Computed values

We ran r2SCAN+rVV10 on the reaction Ru(C6H6)(chd) → Ru(C6H6)* + chd (with further changes of bonds; Ru(C6H6)(chd) = (benzene)(1,3-cyclohexadiene)ruthenium) on methylated amorphous SiO<sub>2</sub> as a model for SiOCH, with 2.8 Si–CH<sub>3</sub> nm⁻² and 1.4 OH nm⁻² (1.45 nm² surface unit cell) (remark: one patch of a glass that a learned potential made; other bonds change too; the slab may have a lower form) and found that its Ru-O distance at the transition state (a bond that the reaction forms) is 2.26 Å, its Ru-C distance at the transition state (a bond that the reaction breaks, shortest of 4) is 2.14 Å, its Ru-C distance at the transition state (a bond that the reaction breaks, longest of 4) is 3.76 Å and its lower bound on the transition state's imaginary frequency is 1045 cm-1.